compound, system, method, remark, result
F-43m SiGe host with vanadium incorporated at 1.56% of the germanium lattice positions (3.7×10²⁰ cm⁻³), "chemically ordered alloy, periodic neutral impurities, r2SCAN lattice of the undoped host, spin-orbit coupling neglected", TASK on r²SCAN geometries, not checked against measurements, magnetic moment per dopant 2.58 μB; magnetic moment on V 2.27 μB; magnetic moment on V's neighbors -0.20 μB
γ-InSe (R3m) with Ge on 2% of the In sites (3.4×10²⁰ cm⁻³), "bulk layered crystal, periodic array of neutral dopants, site beside 3 Se and 1 In (in its layer's upper half, along z), at the undoped r2SCAN+rVV10 lattice, site symmetry 3m, no spin-orbit coupling", r²SCAN on r²SCAN+rVV10 geometries, "not checked against measurements; another form is close in energy, and other methods may prefer it; its carriers are neither clearly free nor bound", magnetic moment per dopant 0.94 μB; magnetic moment on Ge 0.13 μB; magnetic moment on Ge's neighbors 0.33 μB
cubic BN (F-43m) with C on 1.56% of the N sites (1.3×10²¹ cm⁻³), "periodic array of neutral dopants, at the undoped r2SCAN lattice, site symmetry 3m, no spin-orbit coupling", r2SCAN, "not checked against measurements; another form is close in energy, and other methods may prefer it", magnetic moment per dopant 1 μB; magnetic moment on C 0.23 μB; magnetic moment on C's neighbors 0.10 μB
Fe-doped 2H-WS₂ (P63/mmc) with 4.17% of W sites substituted (7.7×10²⁰ cm⁻³), "bulk layered solid, neutral supercell doping, frozen undoped r2SCAN+rVV10 lattice, site point group -6m2, scalar-relativistic (no SOC)", LAK on r²SCAN+rVV10 geometries, "not checked against measurements; another form is close in energy, and other methods may prefer it", magnetic moment per dopant 2 μB; magnetic moment on Fe 3.35 μB; magnetic moment on Fe's neighbors 0.40 μB
SiGe (space group F-43m) doped with V to 1.5×10²¹ cm⁻³ (6.25% substitution of Ge), "chemically ordered alloy, periodic neutral impurities, r2SCAN lattice of the undoped host, spin-orbit coupling neglected", LAK on r²SCAN geometries, not checked against measurements, magnetic moment per dopant 2.45 μB; magnetic moment on V 2.06 μB; magnetic moment on V's neighbors -0.08 μB
F-43m InP host with tin incorporated at 3.12% of the phosphorus lattice positions (6.1×10²⁰ cm⁻³), "periodically arranged neutral impurities, cell dimensions from r2SCAN+rVV10 for the undoped crystal, no spin-orbit interaction", TASK on r²SCAN geometries, not checked against measurements; its carriers are neither clearly free nor bound, magnetic moment per dopant 0.74 μB; magnetic moment on Sn 0.15 μB; magnetic moment on Sn's neighbors 0.07 μB
4H-SiC (P63mc) with a substitutional Be concentration of 1.3×10²¹/cm³ (2.78% of C lattice sites), "neutral impurity under periodic boundary conditions, cubic-like (k) site surrounded by 4 Si, site-symmetry group 3m, cell held at the undoped r2SCAN lattice, without spin-orbit coupling", LAK on r²SCAN geometries, "not checked against measurements; another form is close in energy, and other methods may prefer it", magnetic moment per dopant 2 μB; magnetic moment on Be 0.42 μB; magnetic moment on Be's neighbors 0.41 μB
InGaZnO₄ (space group R3m) doped with 1.4×10²¹ cm⁻³ Pb on 11.1% of the Ga sites, "Ga and Zn ordered into separate layers, periodic impurities in the neutral charge state, lattice vectors from r2SCAN before doping, SOC off", TASK on r²SCAN geometries, not checked against measurements, magnetic moment per dopant 0.99 μB; magnetic moment on Pb 0.31 μB; magnetic moment on Pb's neighbors 0.57 μB
Si (Fd-3m) with V on 0.781% of the Si sites (3.9×10²⁰ cm⁻³), "periodic array of neutral dopants, at the undoped r2SCAN lattice, no spin-orbit coupling", TASK on r²SCAN geometries, not checked against measurements; its carriers are neither clearly free nor bound, magnetic moment per dopant 2.91 μB; magnetic moment on V 2.41 μB; magnetic moment on V's neighbors -0.16 μB
heavily C-doped InAlP₂ (P-4m2) with 6.25% substitution on the In sublattice (6.8×10²⁰ cm⁻³), "chemically ordered alloy, supercell of neutral dopants, lattice constants from undoped r2SCAN, m dopant site, SOC not included", TASK on r²SCAN geometries, "not checked against measurements; another form is close in energy, and other methods may prefer it", magnetic moment per dopant 1 μB; magnetic moment on C 0.39 μB; magnetic moment on C's neighbors 0.02 μB
"Ce_Mg-doped MgZnO₂ (Pmc21) at 12.5% site fraction, 2.6×10²¹ Ce/cm³", "chemically ordered alloy, periodic neutral impurities, r2SCAN lattice of the undoped host, spin-orbit coupling neglected", LAK on r²SCAN geometries, not checked against measurements, magnetic moment per dopant 1.12 μB; magnetic moment on Ce 1.04 μB; magnetic moment on Ce's neighbors -0.03 μB
"W_Mg-doped MgZnO₂ (Pmc21) at 12.5% site fraction, 2.6×10²¹ W/cm³", "chemically ordered alloy, periodic neutral impurities, r2SCAN lattice of the undoped host, spin-orbit coupling neglected", r2SCAN, not checked against measurements; the host is distorted throughout the cell, magnetic moment per dopant 2 μB; magnetic moment on W 1.32 μB; magnetic moment on W's neighbors 0.24 μB
"InGaZnO₄:V (R3m, 11.1% substitution on the In site, [V] = 1.4×10²¹ cm⁻³)", "non-SOC calculation, crystal with distinct Ga and Zn layers, ordered array of charge-neutral dopants, local symmetry C_s, undoped lattice constants from r2SCAN", TASK on r²SCAN geometries, "not checked against measurements; another form is close in energy, and other methods may prefer it; the relaxation didn't fully converge", magnetic moment per dopant 2 μB; magnetic moment on V 1.99 μB; magnetic moment on V's neighbors -0.17 μB
"heavily carbon-doped AlSb (F-43m, 1.1×10²¹ dopant atoms/cm³ on 6.25% of the aluminum sites)", "periodically arranged neutral impurities, cell dimensions from r2SCAN+rVV10 for the undoped crystal, no spin-orbit interaction", HSE06 on r²SCAN geometries, not checked against measurements, magnetic moment per dopant 0.50 μB; magnetic moment on C 0.05 μB; magnetic moment on C's neighbors 0.16 μB
BP (F-43m) with O on 6.25% of the P sites (2.7×10²¹ cm⁻³), "periodic array of neutral dopants, at the undoped r2SCAN lattice, site symmetry 3m, no spin-orbit coupling", r2SCAN, not checked against measurements, magnetic moment per dopant 1 μB; magnetic moment on O 0.04 μB; magnetic moment on O's neighbors 0.33 μB
"substitutionally doped 2H-WSe₂ (P63/mmc, F on Se, site fraction 6.25%, N_F = 2.0×10²¹ cm⁻³)", "bulk van der Waals crystal, ordered neutral dopants, lattice fixed at undoped-host r2SCAN+rVV10 values, m (Cs) site, without spin-orbit coupling", TASK on r²SCAN+rVV10 geometries, "not checked against measurements; another form is close in energy, and other methods may prefer it", magnetic moment per dopant 1 μB; magnetic moment on F 0.04 μB; magnetic moment on F's neighbors 0.95 μB
Cl-doped 2H-MoSe₂ (P63/mmc) with 1% of Se sites substituted (3.2×10²⁰ cm⁻³), "bulk layered crystal, periodic neutral dopants, undoped r2SCAN+rVV10 lattice, site symmetry 3m, no SOC", LAK on r²SCAN+rVV10 geometries, "not checked against measurements; another form is close in energy, and other methods may prefer it; its carriers are neither clearly free nor bound", magnetic moment per dopant 0.84 μB; magnetic moment on Cl 0.02 μB; magnetic moment on Cl's neighbors 0.82 μB
2H-MoTe2 (P63/mmc) with I on 2.08% of the Te sites (5.4×10²⁰ cm⁻³), "bulk layered crystal, periodic array of neutral dopants, at the undoped r2SCAN+rVV10 lattice, no spin-orbit coupling", LAK on r²SCAN+rVV10 geometries, not checked against measurements, magnetic moment per dopant 0.78 μB; magnetic moment on I 0.01 μB; magnetic moment on I's neighbors 0.87 μB
InAs (F-43m) with Pb on 1.56% of the In sites (2.8×10²⁰ cm⁻³), "periodic array of neutral dopants, at the undoped r2SCAN+rVV10 lattice, no spin-orbit coupling", TASK on r²SCAN geometries, "not checked against measurements; dopant states pin the Fermi level, so the carrier count is an estimate", magnetic moment per dopant 0.78 μB; magnetic moment on Pb 0.11 μB; magnetic moment on Pb's neighbors 0.30 μB
"substitutionally doped 2H-MoSe₂ (P63/mmc, I on Se, site fraction 6.25%, N_I = 2.0×10²¹ cm⁻³)", "layered bulk crystal, periodic neutral dopants, pristine r2SCAN+rVV10 cell, no SOC", HSE06 on r²SCAN+rVV10 geometries, "not checked against measurements; unreliable, as the coarse k-mesh may polarize the carriers falsely; its carriers are neither clearly free nor bound", magnetic moment per dopant 0.89 μB; magnetic moment on I 0.04 μB; magnetic moment on I's neighbors 1.04 μB
"Ce_Mg-doped MgZnO₂ (Pmc21) at 6.25% site fraction, 1.3×10²¹ Ce/cm³", "chemically ordered alloy, periodic neutral impurities, r2SCAN lattice of the undoped host, spin-orbit coupling neglected", LAK on r²SCAN geometries, not checked against measurements, magnetic moment per dopant 1.02 μB; magnetic moment on Ce 1.00 μB; magnetic moment on Ce's neighbors -0.04 μB